Simulation summary

At the HSE06 hybrid DFT level, Rb2AuCuTe2 (No. 12) shows a formation enthalpy of -0.8 eV/atom.

At the HSE06 hybrid DFT level, the point defect Lu_Sc in ScCu6Si2 (No. 123) (1 of 4 replaced) shows a D(E) averaged from about 0.4 eV below to about 0.4 eV above E_F of 0.269 states/eV per atom.

At the SevenNet-l3i5 (machine-learned potential) level, a vanadium-on-tungsten substitution (next to 2 S and 4 Se) in TaW3S5Se3 (No. 6) (1 of 6 replaced) (remark: doubtful: it includes the strain energy of another functional's geometry) shows a substitutional energy of -0.4 eV.

At the r2SCAN meta-GGA level, the (110) surface of CaPdBi (F-43m) (4.7 Å film) shows a mean nearest-neighbour (NN) spacing of 2.726 angstrom, a height difference between the highest and lowest nuclei in the film of 2.602 angstrom and a smallest interatomic separation of 2.720 angstrom.

According to r2SCAN+D3(BJ), the point defect Sn_Sb (site 4 of 4) in Sb4Te3 (No. 12) (1 of 24 replaced) has a lattice parameter a of 7.454 angstrom, a unit-cell parameter b of 4.280 angstrom, a lattice parameter c of 28.12 angstrom, a mean dopant-site bond length (CN = 6) of 3.115 angstrom and a relative change in mean atomic volume of -0.519 %.

At the vdW-DF3-opt1 level, ordered In0.5Ga0.5P0.5Sb0.5 (No. 156) shows a computed HOMO-LUMO energy gap ΔE_HL of 0.000 eV.

According to r2SCAN meta-GGA, IrRhCoAl3 (No. 99) has a formation enthalpy of -0.9 eV/atom.

According to HSE06 hybrid DFT, the point defect Mg_i⁰ in MgGeNb2O8 (No. 8) (vs. pure elements, 36 atoms/cell) has a ΔE_f of -0.1 eV.